Simulation summary

NbTaMo7 (space group Fmm2) by BEEF-vdW => volume per atom 16.3 Å^3/atom
Mn4Pt2CuAg (space group C222) by HISS (remark: not the ground state) => volume per atom 15.8 Å^3/atom
SrMg₂PtIn (space group I4mm, No. 107) by GGA-PBEsol => volume per atom 24.2 Å^3/atom
ScMnFe₂C (space group P4/mmm, No. 123) by PET-OMat-S (machine-learned potential) => volume per atom 11.5 Å^3/atom